Formula; Case; Method; Remark; Segregation energy from substitutional solution in bulk ruthenium (negative when the solute is bound) [eV]
(21-31) twin boundary in hcp Ru with Co solute; one Ru atom replaced by solute per 0.93 nm² of GB, 1.4 Å from the boundary plane; DFT (r2SCAN); this method missed its lab check; -0.31